Crystal, Case, Theory, Static SCPH frequency of the lowest zone-center optical mode at 300 K using an MLIP [cm-1]
zinc blende MgS, temperature: 300, "PET-OMAD, anharmonic (SCPH), static frequency at 300 K, on a structure that the potential relaxed and DFT didn't", 317